Task: estimate the HSE06 result for the AgAu3Sc2(110) surface (P4mm, tetragonal) (5.0 Å film) (remark: doubtful: it includes the strain energy of another functional's geometry).
Answer: γ_surf 1.14 J m⁻²